DFT results

[PET-MAD-S 1.6 (machine-learned potential)] orthorhombic ordered In0.8Al0.2P0.6Sb0.4 (space group #44): E_form = -0.3 eV/atom
[r²SCANh] MgLu2SiSe6 (space group R-3): calculated VBM–CBM gap = 1.5 eV
[DFT-r2SCAN] orthorhombic Ca2Ga2O5 (space group #46), biaxially strained by +2% in the (001) plane (remark: doubtful): harmonic mean of the directional hole effective masses = 1.047 mₑ
[DFT (LDA)] rhombohedral RbIBr2 (space group #166), uniaxially strained by +2.4% along [0001], zero transverse strain: conduction-band effective mass = 0.68 mₑ
[DFT-r2SCAN] rhombohedral CaY3Al8 (space group #160): lattice constant a = 5.575 Å, lattice constant c = 27.22 Å, ρ = 3.553 g/cm^3, mean NN distance = 2.929 Å, d_min(Al–first shell) = 2.759 Å, longest center-to-vertex distance in the Al coordination polyhedron = 2.801 Å
[DFT-PBEsol] rhombohedral B6Sb (space group #166) (remark: without LO-TO splitting): top zone-centre optical mode = 981 cm^-1
[WC] tetragonal Pb3Sc2O6 (space group #139): volume = 15 A^3/atom
[DFT-PBEsol] monoclinic V7Mo2 (space group #12), biaxially strained by +2.25% in the (100) plane: N(E) within ~0.2 eV of E_F = 1.329 states/eV per atom, strain energy E_s = 13.47 meV/atom, average in-plane normal stress (+ tensile, − compressive) = 7.032 GPa
[MACE-MPA-0 (machine-learned potential)] RbCrSnSe4 (space group P1), P1 order with 56% unlike pairs: volume = 30 A^3/atom
[PET-MAD-S 1.6 (machine-learned potential)] rock-salt GeC (space group #225): energy relative to the R3m phase = 913.0 meV/atom
[DFT-HSE06] tetragonal Dy2CuGa (space group #123), uniaxial strain ε = -2.25% along [001] (remark: not the ground state): N(E) within ~0.2 eV of E_F = 0.535 states/eV per atom, spin polarisation near the Fermi level = 12.65 %, maximum atom-resolved spin moment = 5.090 μB, strain energy E_s = 2.476 meV/atom, axial stress under uniaxial loading (tensile positive) = -1.881 GPa
[DFT-r2SCAN] hexagonal FeCoPt2Ni2 (space group #187), external pressure of 6 GPa: volume = 12 A^3/atom